{"compound": "dissociation of adsorbed HCOOH into adsorbed COOH and H on CH₂CHCHCH₂-precovered Ru(0001) (2.0 CH₂CHCHCH₂ per nm²)", "system": "surface cell area 1.02 nm²", "method": "harmonic transition-state theory on rev-vdW-DF2", "remark": "this method missed its lab check on clean surfaces' barriers; any barrier to entering the layer is left out", "log10 of the reactive sticking coefficient at 300 °C, neglecting site blocking by the layer": 0.0}
{"compound": "reaction Mo(CH2CHCH2)Cp(CO)2* → MoCp(CO)2* + CH2CHCH2* on Mo(321) precovered with 10.8 NH per nm²", "system": "surface cell area 1.67 nm²", "method": "harmonic transition-state theory on rev-vdW-DF2", "remark": "this method missed its lab check on clean surfaces' barriers; only an estimate, as no saddle converged; may be too fast, as any rise to the separated fragments isn't counted", "log10 of the reactive sticking coefficient at 300 °C, neglecting site blocking by the layer": -10.5}